r²SCAN predicts that Ca on Hf's site next to a vacancy of O in monoclinic HfO2 (P21/c) (charge 0, on the O site with 3 Hf at 2.04 to 2.14 Å, atom: Hf with 6 O at 2.02 to 2.15 Å, 2.3 Å from the defect) has a Bader charge of Hf (ground state) of 2.60 e and a change in the Bader charge of Hf (from the perfect crystal) of -0.05 e.